Calculated properties

compound	case	theory	remark	result
otherwise H-covered Si(001)-2×1	reaction SiH2* → Si* + H2(g) (elimination from an adsorbed fragment; the group's H leaves with one of its own H atoms) bridging neighbouring atoms of two dimers in one row (Si and Si), 2.36 nm² cell	transition-state theory on ωB97M-V//r²SCAN+rVV10 with a CCSD(T) cluster correction	not checked against measurements	log10 of the rate constant of crossing the barrier in s⁻¹ (400 °C) -1.8; log10 of the rate constant of crossing the barrier in s⁻¹ (600 °C) 1.7; log10 of the rate constant of crossing the barrier in s⁻¹ (800 °C) 4.0; log10 of the rate constant of crossing the barrier in s⁻¹ (1000 °C) 5.5
α-quartz SiO$_2$	N interstitial, charge 0, spin 1/2, about C1 symmetry, nucleus: Si with 3 O at 1.60 Å and 1 N at 1.74 Å, 2.56 Å from the atom with the most spin	PBEsol on HSE06 geometries	-	net spin on the atom (in its Voronoi cell) 0.011 electrons
gaseous Al(CH3CH(CH2)CH3)2(acac)	acac: acetylacetonate	PBE0-D3(BJ)	-	dipole moment 4.41 D; HOMO energy -6.31 eV; calculated HOMO-LUMO gap 4.36 eV; zero-point energy 935.6 kJ/mol; standard entropy at 298 K 612 J/(mol K)
HCOO(a) → HCO(a) + O(a) on the Co(0001) facet	-	harmonic transition-state theory on rev-vdW-DF2	this method missed its lab check on barriers	log10 of the forward rate constant in s⁻¹ (200 °C) 3.9; log10 of the forward rate constant in s⁻¹ (300 °C) 5.4; log10 of the forward rate constant in s⁻¹ (400 °C) 6.4; log10 of the backward rate constant in s⁻¹ (300 °C, per site at unit coverages) 6.6
Cl loss from MoCl$_5$* to form MoCl$_4$* and Cl* on the Si-terminated (112) facet of tetragonal-phase MoSi$_2$ already carrying 16.9 Si adatoms per nm²	in-plane cell area 1.24 nm²	rev-vdW-DF2	this method missed its lab check on clean surfaces' barriers; the surface itself rearranges; the layer rearranges into a lower form than its reference; the layer has a lower arrangement that the search missed; counts from the reactant's rearranged layer; the top may be too high, as its layer is in a higher form than the reactant's	activation barrier from the adsorbed reactant 0.47 eV
amorphous In-Ga-Zn oxide (In:Ga:Zn = 3:1:1)	Zn atom (bonded to 4 O; to 5 O without the defect; 2.11 Å from the defect) at an O vacancy (charge 0; the missing O was bonded to 2 In and 2 Zn; nearest metals In at 1.7 Å, Zn at 2.1 Å, In at 2.2 Å, Zn at 2.6 Å and Ga at 3.2 Å)	r2SCAN meta-GGA	not checked against measurements; a learned potential made the glass; with the core hole its sign may differ	initial-state Zn 1s binding-energy shift (relative to its element's mean in the defect-free film) 0.57 eV; initial-state Zn 1s binding-energy shift (relative to the same atom without the defect) 0.97 eV
reaction Ni(tmeda)(C2H4)Cl* → Ni(tmeda)Cl* + C2H4* on Al/Ni-terminated NiAl(110)	tmeda: tetramethylethylenediamine	optB88-vdW//rev-vdW-DF2	this method puts whole depositions too far uphill; a bond is so stretched that an adsorbate may be little more than its pieces	reaction energy (each species adsorbed separately) -0.28 eV
one Ti atom on free-standing monolayer 1H-MoS2 with O in place of both S atoms of one column	at the transition state for passing through	r²SCAN+rVV10	-	shortest Ti-S distance 2.51 Å; deformation energy of the sheet 7.36 eV